[r2SCAN+rVV10 shifted to the HSE06 gap] C12H10Br4Hg2N4 (No. 2): 589 nm refractive index along an indicatrix axis inclined at 21° to a = 1.83, refractive index at 589 nm in a direction 43° from the b axis = 2.05, principal index of refraction at λ = 589 nm with vibration direction 45° from c = 2.50
[r2SCAN meta-GGA] Gd3Lu5O12 (No. 1): n(Gd 5d) per atom summed over filled states = 1.2, band center ε_5d − E_VBM of occupied Gd states = -2.44 eV, n(Gd 4f) per atom summed over filled states = 7.1, band center ε_4f − E_VBM of occupied Gd states = -2.01 eV, n(Lu 5d) per atom summed over filled states = 1.2, band center ε_5d − E_VBM of occupied Lu states = -2.46 eV
[r2SCAN meta-GGA] HfTiCSe (No. 187): N_5d(EF) of Hf in states/(eV·Hf atom) = 0.27, N_3d(EF) of Ti in states/(eV·Ti atom) = 0.56, N_2p(EF) of C in states/(eV·C atom) = 0.027, N_4p(EF) of Se in states/(eV·Se atom) = 0.028
[HSE06 hybrid DFT] C7H5N3OS (P21/c): calculated direct band gap = 3.38 eV, calculated band gap with SOC = 3.36 eV
[r2SCAN meta-GGA] La3Pd4Ge2 (C2/m): elastic constant C46 = -2.3 GPa
[r2SCAN meta-GGA] Y8P4S3 (C2/m): first-neighbor distance r(Y–P) = 2.74 Å, first-neighbor distance r(Y–S) = 2.79 Å
[r2SCAN meta-GGA] La3Cu3Ga2 (No. 63): n(La 5d) per atom summed over filled states = 2.3, mean energy of the filled lanthanum 5d states measured from the Fermi level = -1.90 eV, n(La 4f) per atom summed over filled states = 0.2, mean energy of the filled lanthanum 4f states measured from the Fermi level = -1.41 eV, n(Cu 3d) per atom summed over filled states = 9.7, mean energy of the filled copper 3d states measured from the Fermi level = -3.09 eV
[r2SCAN meta-GGA] Au7Zn2Ga2 (No. 12): N_5d(EF) of Au in states/(eV·Au atom) = 0.084, N_3d(EF) of Zn in states/(eV·Zn atom) = 0.005, N_4s(EF) of Ga in states/(eV·Ga atom) = 0.057, N_4p(EF) of Ga in states/(eV·Ga atom) = 0.43
[HSE06 hybrid DFT] Sr4LaMn5O13 (P2/m): calculated band gap in one spin channel = 3.83 eV
[r2SCAN meta-GGA] Zr5NbZn4 (No. 123): 450 nm reflectance = 55 %, 550 nm reflectance = 53 %, 633 nm reflectance = 53 %, 650 nm reflectance = 53 %
[r2SCAN meta-GGA] Ca2Zn7In (No. 115): N_3d(EF) of Ca in states/(eV·Ca atom) = 0.61, N_3d(EF) of Zn in states/(eV·Zn atom) = 0.008, N_5s(EF) of In in states/(eV·In atom) = 0.045, N_5p(EF) of In in states/(eV·In atom) = 0.53
[r2SCAN+U+rVV10] TlMnNpCl6 (No. 163): Mn atomic magnetic moment μ(Mn) = 4.49 Bohr magnetons, Np atomic magnetic moment μ(Np) = -3.68 Bohr magnetons, Cl atomic magnetic moment μ(Cl) = 0.03 Bohr magnetons
[HSE06 hybrid DFT] BaSrCuO3 (No. 44): calculated E_gap = 2.87 eV
[r2SCAN+U] beta-FeSO4: elastic constant C11 = 168 GPa, elastic constant C12 = 60.3 GPa, elastic constant C13 = 65.8 GPa, elastic constant C22 = 101 GPa, elastic constant C23 = 42.2 GPa, elastic constant C33 = 114 GPa
[r2SCAN meta-GGA] TiTaCu (P4/nmm): modulus of rigidity = 60.3 GPa, Young's modulus = 161 GPa, Poisson's ratio = 0.33, D_calc = 10.5 g/cm3, bulk modulus −V(∂P/∂V) = 158 GPa, universal anisotropy = 0.67
[r2SCAN meta-GGA] V2In (No. 139): distance between nearest vanadium atoms = 2.58 Å, first-neighbor distance r(V–In) = 2.88 Å